Computed values

Task: estimate the HSE06 result for the (110) Ti2VFe surface (P4/mmm, tetragonal) (d_slab = 8.3 Å).
Answer: work function 4.23 eV

Task: estimate the r²SCAN+rVV10 result for Se-site Sb (site 1 of 3) in Mo4Se3Te5 (Pm, monoclinic) (1 out of 6) (remark: doubtful).
Answer: substitution energy 1.82 eV

Task: estimate the HSE06 result for the (110) Mg5AgIn4 surface (P4/mmm, tetragonal) (d_slab = 9.2 Å).
Answer: calculated band gap 0.00 eV

Task: estimate the r2SCAN result for the (100) Mn5Ge surface (Cmmm, orthorhombic) (d_slab = 3.7 Å) (remark: doubtful: it includes the strain energy of another functional's geometry).
Answer: surface energy 2.01 J/m2

Task: estimate the HSE03 result for the (100) Ga3Al2As5 surface (I-4m2, tetragonal) (d_slab = 4.0 Å).
Answer: calculated band gap 2.27 eV
When Al0.40Ga0.60As (alloy, F-43m) is measured, the band gap is 1.92 eV (film, 296 K, band-edge photoluminescence peak energy, composition by AES).

Task: estimate the PBEsol+DMFT result for vanadium-site Fe (site 2 of 2) in V2Ir3Pt3 (P-6m2, hexagonal) (1 out of 6).
Answer: largest lasting moment of a d shell in the paramagnet 2.659 μB and largest instantaneous moment of a d shell 2.860 μB

Task: estimate the HISS result for a two-dimensional (2D) nanosheet of HfSnPtS6 (P312, trigonal) (2-layer slab).
Answer: calculated smallest direct gap 2.962 eV

Q: What does HSE06 give for Rb2CdPb (Cmcm)?
A: The density is 4.621 g/cm³, the mean distance to the nearest neighbour is 3.403 Å, the lattice constant a is 11.62 Å, the lattice constant b is 8.855 Å, the lattice constant c is 6.855 Å and the mean distance from Rb to its 15 nearest neighbours is 4.245 Å.

Task: estimate the LDA result for the (10-10) MgZrSb2 surface (P-3m1, trigonal) (d_slab = 7.1 Å).
Answer: work function 4.69 eV

Q: What does r²SCAN+D3(BJ) give for a two-dimensional (2D) nanosheet of Te2As2S (P-1, triclinic) (1 monolayer)?
A: The energy of formation is 0.05 eV/atom.

Q: What does optB88-vdW give for Si-site Rh in CsCl-type RuSi (Pm-3m, cubic) (1 out of 16) (remark: doubtful: it includes the strain energy of another functional's geometry)?
A: The substitution energy is 1.85 eV.

Q: What does PBEsol give for the (0001) WNi3 surface (P6_3/mmc, hexagonal) (d_slab = 4.2 Å)?
A: The density of states within about 0.2 eV of the Fermi level is 0.742 states/eV per atom.